crystal & system & functional & remark & transition level above valence band of monolayer WSe2 (+2/0) [eV] \\
\hline
an O vacancy near the interface of amorphous HfO2 on monolayer WSe2 & 2.0 Å into the amorphous HfO2 from interface 2, at a site bonded to 3 Hf & HISS & one site in one model; the defect moves or rebonds away from this site; a lower structure may be missing; the same calculation in HSE06 missed its lab check & 0.80 \\